{"compound": "HfNbCN", "space_group": "P3m1", "method": "PBEsol", "density of states N(E) averaged over approximately EF ± 0.2 eV [states/eV per atom]": 0.650, "avg. Fermi velocity vF [10⁵ m/s]": 3.037}
{"compound": "B31 nickel monosilicide", "system": "under biaxial strain of +0.8% in the (001) plane", "method": "PBE", "remark": "doubtful: the k-mesh, or the interpolation on it, may be too coarse", "density of states N(E) averaged over approximately EF ± 0.2 eV [states/eV per atom]": 0.261}
{"compound": "TaSiC2", "space_group": "P3m1", "method": "PBEsol", "density of states N(E) averaged over approximately EF ± 0.2 eV [states/eV per atom]": 0.216, "Hill-averaged shear modulus GH [GPa]": 87.00, "Young's modulus (Voigt–Reuss–Hill average) [GPa]": 229.8, "elastic modulus C11 [GPa]": 380.2, "elastic modulus C12 [GPa]": 116.8, "elastic modulus C13 [GPa]": 130.1}
{"compound": "FeLiOS", "space_group": "P4/nmm", "method": "PBEsol", "remark": "not the ground state", "density of states N(E) averaged over approximately EF ± 0.2 eV [states/eV per atom]": 0.826, "spin polarisation near the Fermi level [%]": -1.03, "largest single-site spin moment (m_max) [Bohr magnetons]": 3.549}
{"compound": "VPtSe4", "space_group": "P2/m", "method": "vdW-DF-cx", "density of states N(E) averaged over approximately EF ± 0.2 eV [states/eV per atom]": 0.531, "spin polarisation near the Fermi level [%]": 65.39, "largest single-site spin moment (m_max) [Bohr magnetons]": 1.379}
{"compound": "Pb2BeSn2Te5", "space_group": "P4mm", "method": "r2SCAN", "remark": "doubtful", "density of states N(E) averaged over approximately EF ± 0.2 eV [states/eV per atom]": 0.260}
{"compound": "PdPTe", "space_group": "Cm", "system": "+2% strain applied along the [100] axis", "method": "PBE+SOC", "remark": "doubtful: the run may have ended in a false, metastable or unconverged electronic or spin state", "density of states N(E) averaged over approximately EF ± 0.2 eV [states/eV per atom]": 1.120, "avg. Fermi velocity vF [10⁵ m/s]": 2.369}
{"compound": "NbSbBr", "space_group": "P-6m2", "system": "under biaxial strain of +0.5% in the (0001) plane", "method": "LDA", "density of states N(E) averaged over approximately EF ± 0.2 eV [states/eV per atom]": 0.694}
{"compound": "Mo2AlB2", "space_group": "Cmmm", "system": "lattice parameters set to Mn2AlB2 values", "method": "AM05", "density of states N(E) averaged over approximately EF ± 0.2 eV [states/eV per atom]": 0.297}
{"compound": "GeInSbS4", "space_group": "I-4m2", "method": "PBE", "remark": "doubtful", "density of states N(E) averaged over approximately EF ± 0.2 eV [states/eV per atom]": 0.091}
{"compound": "Pt4GeSi3", "space_group": "Pm", "system": "under biaxial strain of -1.2% in the (100) plane", "method": "PBEsol", "density of states N(E) averaged over approximately EF ± 0.2 eV [states/eV per atom]": 0.239, "energy relative to the unstrained structure [meV per atom]": 4.054, "average in-plane stress (σxx + σyy)/2 (tensile > 0) [GPa]": -3.337}
{"compound": "ReFe2Si", "space_group": "Fm-3m", "method": "PBEsol", "density of states N(E) averaged over approximately EF ± 0.2 eV [states/eV per atom]": 0.751, "avg. Fermi velocity vF [10⁵ m/s]": 2.870, "spin polarisation near the Fermi level [%]": 65.17, "Hill-averaged shear modulus GH [GPa]": 54.10, "Young's modulus (Voigt–Reuss–Hill average) [GPa]": 152.9, "elastic modulus C11 [GPa]": 315.7}
{"compound": "Nb3V2CN4", "space_group": "Amm2", "system": "+4.5% (010) biaxial strain, out-of-plane dimension fixed", "method": "PBEsol", "density of states N(E) averaged over approximately EF ± 0.2 eV [states/eV per atom]": 0.436, "energy relative to the unstrained structure [meV per atom]": 91.98, "average in-plane stress (σxx + σyy)/2 (tensile > 0) [GPa]": 30.26}
{"compound": "L12 MnPt3", "space_group": "Pm-3m", "method": "LDA", "density of states N(E) averaged over approximately EF ± 0.2 eV [states/eV per atom]": 0.908, "avg. Fermi velocity vF [10⁵ m/s]": 3.724, "spin polarisation near the Fermi level [%]": 31.04, "largest single-site spin moment (m_max) [Bohr magnetons]": 3.679, "experiment": "ordered moment 3.6 μB (Cu3Au type, for Mn, 77 K, neutron diffraction and magnetization)"}
{"compound": "CrNi4", "space_group": "I4/m", "system": "lattice parameters set to NbNi4 values", "method": "LDA", "density of states N(E) averaged over approximately EF ± 0.2 eV [states/eV per atom]": 1.404, "largest single-site spin moment (m_max) [Bohr magnetons]": 0.000}
{"compound": "RuPtPdNi", "space_group": "Pmmm", "method": "PBEsol", "density of states N(E) averaged over approximately EF ± 0.2 eV [states/eV per atom]": 1.510, "avg. Fermi velocity vF [10⁵ m/s]": 3.018}